{"compound": "alpha-alumina", "space_group": "R-3c", "system": "C at the Al position, charge 0, spin 1/2, about C3 symmetry, nucleus: O with 4 Al at 1.85 to 2.00 Å, 3.86 Å from the atom with the most spin, mean of 3 alike", "method": "hybrid DFT (HSE06)", "isotropic ¹⁷O hyperfine coupling a [MHz]": -6.63, "axial ¹⁷O hyperfine coupling b (A∥ = a + 2b) [MHz]": -0.77, "quadrupole coupling eQVzz/h of ¹⁷O [MHz]": 2.64, "field-gradient asymmetry η": 0.57, "net spin on the atom (in its Voronoi cell) [electrons]": 0.005, "net s spin on the atom (in its PAW sphere) [electrons]": 0.001}
{"compound": "IGZO", "space_group": "P2/m", "system": "Li at the Zn position next to Si at the Ga position, Ga and Zn ordered in rows, charge +1, spin 1/2, about C1 symmetry, nucleus: O with 1 Ga at 1.92 Å, 1 Li at 2.02 Å and 1 Zn at 2.03 Å, with the most spin", "method": "hybrid DFT (HSE06)", "isotropic ¹⁷O hyperfine coupling a [MHz]": -50.8, "axial ¹⁷O hyperfine coupling b (A∥ = a + 2b) [MHz]": -128, "quadrupole coupling eQVzz/h of ¹⁷O [MHz]": -13.8, "field-gradient asymmetry η": 0.33, "net spin on the atom (in its Voronoi cell) [electrons]": 0.850, "net s spin on the atom (in its PAW sphere) [electrons]": 0.013}
{"compound": "m-hafnium oxide", "system": "Nb at the Hf position, charge -1, spin 1, about C1 symmetry, nucleus: O with 3 Hf at 2.13 to 2.21 Å and 1 Nb at 2.22 Å, 2.22 Å from the atom with the most spin", "method": "DD-PBE0 on HSE06 geometries", "isotropic ¹⁷O hyperfine coupling a [MHz]": 1.43, "axial ¹⁷O hyperfine coupling b (A∥ = a + 2b) [MHz]": -1.66, "quadrupole coupling eQVzz/h of ¹⁷O [MHz]": -0.77, "net spin on the atom (in its Voronoi cell) [electrons]": 0.063}
{"compound": "quartz (silica)", "space_group": "P3₂21", "system": "Sb at the Si position, charge 0, spin 1/2, about C1 symmetry, nucleus: O with 1 Si at 1.63 Å and 1 Sb at 1.99 Å, 1.99 Å from the atom with the most spin", "method": "r2SCAN on HSE06 geometries", "remark": "in a test radical the isotropic part was over 25% off the all-electron value", "isotropic ¹⁷O hyperfine coupling a [MHz]": -101, "axial ¹⁷O hyperfine coupling b (A∥ = a + 2b) [MHz]": -42.6}
{"compound": "B4 zinc oxide", "system": "Mn at the Zn position, charge +1, spin 2, about Cs symmetry, nucleus: O with 1 Mn at 1.89 Å and 3 Zn at 2.00 to 2.06 Å, 1.89 Å from the atom with the most spin, mean of 2 alike", "method": "hybrid DFT (HSE06)", "isotropic ¹⁷O hyperfine coupling a [MHz]": -6.37, "axial ¹⁷O hyperfine coupling b (A∥ = a + 2b) [MHz]": 3.13, "quadrupole coupling eQVzz/h of ¹⁷O [MHz]": -1.81, "field-gradient asymmetry η": 0.10, "net spin on the atom (in its Voronoi cell) [electrons]": 0.051, "net s spin on the atom (in its PAW sphere) [electrons]": 0.003}
{"compound": "β-gallium oxide", "system": "Cr at the Ga position, charge +1, spin 1, on the Ga site with 6 O at a mean 2.00 Å, about Cs symmetry, nucleus: O with 1 Cr at 1.85 Å and 2 Ga at 1.89 Å, 1.85 Å from the atom with the most spin", "method": "r2SCAN on HSE06 geometries", "remark": "in a test radical the isotropic part was over 25% off the all-electron value", "isotropic ¹⁷O hyperfine coupling a [MHz]": 6.79, "axial ¹⁷O hyperfine coupling b (A∥ = a + 2b) [MHz]": 5.77}